| crystal | symmetry | case | method | d_min(C–As), q = +1 [angstrom] | d_min(C–As), q = 0 [angstrom] | d_min(C–As), q = -1 [angstrom] |
|---|---|---|---|---|---|---|
| Al2SbAs | P-4m2 | interstitial C, an ordered alloy | DD-RSH-CAM | 1.82 | 1.83 | 1.91 |